DFT results

AlCGa3O4 (Cc, no. 9); PBEsol; static relative permittivity 7.4
Li2MgSiTe4 (I-42m, no. 121), -1% uniaxial deformation along [100]; r2SCAN; static relative permittivity 7.7
ordered MgIn1.5Ga0.5O4 (R-3m, no. 166); PBEsol; static relative permittivity 10.2
ordered In0.5Al2.5N2As (R3, no. 146); PBEsol; static relative permittivity 12.8
LuO6SbTi (P312, no. 149); PBEsol; static relative permittivity 22.3
ordered RbKSe0.5S0.5 (Pmn21, no. 31), under biaxial strain of +0.5% in the (010) plane; r2SCAN; static relative permittivity 8.1
LiSTeY (R-3m, no. 166); PBEsol; static relative permittivity 13.3
BaN2Si (I-42d, no. 122), under biaxial strain of +1.6% in the (110) plane; r2SCAN; static relative permittivity 27.5
OsP4Si4 (P1, no. 1), +1.5% uniaxial deformation along [010]; r2SCAN; static relative permittivity 16.2
SSiTe (I212121, no. 24); PBEsol (remark: doubtful); static relative permittivity 10.1
Cs2HfF6 (P-3m1); PBEsol; static relative permittivity 8.7
Ba2Cd2O2SeTe (P3m1, no. 156), at the lattice parameters of Ba2Zn2O2SeTe; r2SCAN+D3(BJ); static relative permittivity 9.7
RbMgAs (P4/nmm); PBEsol (remark: doubtful); static relative permittivity 11.9
AsAuKRb (P21/m, no. 11); r2SCAN (remark: doubtful); static relative permittivity 11.3
Cd2HgZnS4 (Amm2); PBEsol (remark: doubtful); static relative permittivity 12.1
Cu2SiO3 (Cmc21); PBEsol; static relative permittivity 6.3
Cs2PdSe2 (Immm), on the lattice of Cs2PdS2; PBEsol; static relative permittivity 9.4
F2Lu2OSe (R-3m, no. 166); r2SCAN; static relative permittivity 15.0
Ag3AlGa2O6 (C2/m); r2SCAN+D3(BJ); static relative permittivity 10.4
KN3 (R-3m); PBEsol; static relative permittivity 4.4; vs expt.: KN3 (I4/mcm): static permittivity 6.9
HfS3Zn (R-3c, no. 167); r2SCAN; static relative permittivity 34.2
IrSnS (P21/c); PBEsol (remark: doubtful); static relative permittivity 28.0
NaSTl (P3m1, no. 156); r2SCAN; static relative permittivity 11.1
CsGaGeSeS3 (P1); r2SCAN; static relative permittivity 10.3